| Formula | Space group | System | Method | Electron affinity [eV] |
|---|---|---|---|---|
| ordered MgSnAs₁.₅P₀.₅(001) | C2 | terminated by half a layer of As over Mg, from the bulk band edges | HSE06 | 3.48 |